Calculated properties

formula  space group  functional  calculated energy gap [eV]
rhombohedral KCd$_{4}$P$_{3}$  R$\bar{3}$m  r2SCAN+rVV10  0.3